Simulation summary

DFT-HSE06 run on tetragonal CoPd2 (I4/mmm) finished: density of states within about 0.2 eV of the Fermi level = 0.286 states/eV per atom, spin polarisation near the Fermi level = -26.15 %, largest spin moment on one atom = 2.448 μB
HSEsol run on tetragonal LaMnFeSi2 (I-4m2), (100) surface plane, 5.9 Å thin film finished: density of states within about 0.2 eV of the Fermi level = 0.399 states/eV per atom, spin polarisation near the Fermi level = 28.45 %, largest spin moment on one atom = 3.959 μB
r2SCAN+SOC run on rhombohedral Ti2GaC (R-3m), (11-20) surface plane, 6.1 Å thin film finished: density of states within about 0.2 eV of the Fermi level = 0.740 states/eV per atom
PBEsol+D3(BJ) run on orthorhombic MgLa2 (Cmcm), (001) surface plane, 5.7 Å thin film (remark: doubtful: the cells may differ in a second way, such as a distortion that only some of them made, so their differences needn't come from the stated change) finished: density of states within about 0.2 eV of the Fermi level = 1.453 states/eV per atom
DFT-r2SCAN run on monoclinic Mg2Pd2Ga3 (C2/m), (001) surface plane, 6.2 Å thin film finished: density of states within about 0.2 eV of the Fermi level = 0.833 states/eV per atom
DFT-HSE06 run on Ti4MoIr5 (P4/mmm), (110) surface, 4.0 Å film (remark: doubtful) finished: density of states within about 0.2 eV of the Fermi level = 0.609 states/eV per atom
DFT (LDA) run on NiCu, film with its surfaces parallel to the (001) planes, with a thickness of about 12 Å finished: density of states within about 0.2 eV of the Fermi level = 1.455 states/eV per atom, spin polarisation near the Fermi level = -48.10 %, largest spin moment on one atom = 0.366 μB
DFT-r2SCAN run on orthorhombic TiNb5 (Cmmm), (100) surface plane, 4.6 Å thin film finished: density of states within about 0.2 eV of the Fermi level = 1.381 states/eV per atom
DFT-r2SCAN run on SrRuSi3 (I4mm), (100) surface, 8.4 Å film finished: density of states within about 0.2 eV of the Fermi level = 0.496 states/eV per atom
TM run on orthorhombic GaAlNAs (P222_1) finished: density of states within about 0.2 eV of the Fermi level = 0.169 states/eV per atom
DFT-r2SCAN run on U2SbN2 (I4/mmm), (101) surface, 10.9 Å film finished: density of states within about 0.2 eV of the Fermi level = 0.506 states/eV per atom, spin polarisation near the Fermi level = 86.66 %, largest spin moment on one atom = 1.713 μB
DFT-r2SCAN run on monoclinic InSbTe4 (C2/m) finished: density of states within about 0.2 eV of the Fermi level = 0.533 states/eV per atom
DFT-r2SCAN run on tetragonal FeCo5Al4 (P4/mmm), (110) surface plane, 8.0 Å thin film finished: density of states within about 0.2 eV of the Fermi level = 0.402 states/eV per atom, spin polarisation near the Fermi level = -2.40 %, largest spin moment on one atom = 3.111 μB
DFT-PBEsol run on cubic AlY (Pm-3m), (110) surface plane, 12.6 Å thin film finished: density of states within about 0.2 eV of the Fermi level = 0.520 states/eV per atom
SCAN+rVV10 run on trigonal ScAl2Si2 (P-3m1), (11-20) surface plane, 10.3 Å thin film finished: density of states within about 0.2 eV of the Fermi level = 0.346 states/eV per atom
DFT-r2SCAN run on hexagonal YPt2Ge (P6_3/mmc), (11-20) surface plane, 10.8 Å thin film finished: density of states within about 0.2 eV of the Fermi level = 0.460 states/eV per atom
DFT-HSE06 run on orthorhombic V3Cu (Cmmm), (100) surface plane, 9.2 Å thin film finished: density of states within about 0.2 eV of the Fermi level = 0.548 states/eV per atom
vdW-DF3-opt1 run on Zr3Ti2Zn, film with its surfaces parallel to the (110) planes, with a thickness of about 9 Å finished: density of states within about 0.2 eV of the Fermi level = 1.468 states/eV per atom
DFT-PBEsol run on orthorhombic MnGaB (Cmmm) finished: density of states within about 0.2 eV of the Fermi level = 0.491 states/eV per atom, shear modulus (Hill average) = 113.6 GPa, Young's modulus (Hill average) = 282.2 GPa, Poisson's ratio (Hill average) = 0.242, longitudinal speed of sound in a polycrystal = 6.901 km/s, transverse speed of sound in a polycrystal = 4.023 km/s
DFT-HSE06 run on orthorhombic La2RhPdGe4 (Amm2) finished: density of states within about 0.2 eV of the Fermi level = 0.387 states/eV per atom
DFT-r2SCAN run on orthorhombic Mo2CoB2 (Immm), (100) surface plane, 9.4 Å thin film finished: density of states within about 0.2 eV of the Fermi level = 0.542 states/eV per atom
DFT-r2SCAN run on rhombohedral LaYBiTe (R3m), (11-20) surface plane, 9.0 Å thin film finished: density of states within about 0.2 eV of the Fermi level = 0.579 states/eV per atom
N12 run on tetragonal LaPd7As2 (I4/mmm) finished: density of states within about 0.2 eV of the Fermi level = 0.452 states/eV per atom
vdW-DF2 run on Zn2Al7 (P-31m), (10-10) surface, 16.9 Å film (remark: doubtful) finished: density of states within about 0.2 eV of the Fermi level = 0.382 states/eV per atom
HSEsol run on LaSn, film with its surfaces parallel to the (001) planes, about 13 Å thick, with strontium in place of the outermost lanthanum finished: density of states within about 0.2 eV of the Fermi level = 0.680 states/eV per atom
DFT-r2SCAN run on trigonal RbMoTeO6 (P312), (11-20) surface plane, 8.0 Å thin film finished: density of states within about 0.2 eV of the Fermi level = 0.214 states/eV per atom
DFT-r2SCAN run on TiFe2Rh, (110) film, about 8 Å thick, with Co for the outermost Fe (remark: doubtful) finished: density of states within about 0.2 eV of the Fermi level = 0.644 states/eV per atom, spin polarisation near the Fermi level = -11.89 %, largest spin moment on one atom = 3.075 μB
DFT-HSE06 run on tetragonal NbWO4 (I4_1md), (110) surface plane, 7.3 Å thin film finished: density of states within about 0.2 eV of the Fermi level = 0.145 states/eV per atom
DFT-r2SCAN run on tetragonal SrPdAgAs2 (P4/nmm), (100) surface plane, 4.4 Å thin film finished: density of states within about 0.2 eV of the Fermi level = 0.423 states/eV per atom
DFT-r2SCAN run on orthorhombic Ca2Cu3O5 (Cmmm), (100) surface plane, 7.7 Å thin film finished: density of states within about 0.2 eV of the Fermi level = 0.576 states/eV per atom
r2SCAN+SOC run on orthorhombic ScHfZr2 (Pnma), (001) surface plane, 12.8 Å thin film finished: density of states within about 0.2 eV of the Fermi level = 0.970 states/eV per atom
optPBE-vdW run on cubic Zr6In2N (Fm-3m), (111) surface plane, 5.1 Å thin film (remark: doubtful) finished: density of states within about 0.2 eV of the Fermi level = 1.441 states/eV per atom